Formula  Space group  System  Method  ³⁵Cl quadrupole coupling constant [MHz]  Site spin magnetisation (Voronoi-cell integration) [electrons]
4H-silicon carbide  P63mc  pair made of substitutional Cl on the C site and substitutional Al on the Si site, 4H polytype, charge +1, spin 1/2, on the hexagonal site of C and the hexagonal site of Si, about Cs symmetry, nucleus: Cl with 3 Si at 2.24 to 2.48 Å and 1 Al at 2.30 Å, part of the defect, 2.48 Å from the atom with the most spin  PBEsol on HSE06 geometries  11.4  0.022